| Crystal | Symmetry | Method | Electron effective mass [m0] |
|---|---|---|---|
| Hf2N2BrI | Pmm2 | rev-vdW-DF2 | 0.44 |